Calculated properties

NiCo3F12 [C2/c, No. 15] by r2SCAN+U -> volume per atom 11.6 Å3/atom
ZnAlCrO4 [Imma, No. 74] by r2SCAN+U -> volume per atom 9.9 Å3/atom
FeSi3 [P4/nmm] by DFT (r2SCAN) -> volume per atom 13.7 Å3/atom
Ta5O7 [P4/mmm, No. 123] by r2SCAN+rVV10 -> volume per atom 12.0 Å3/atom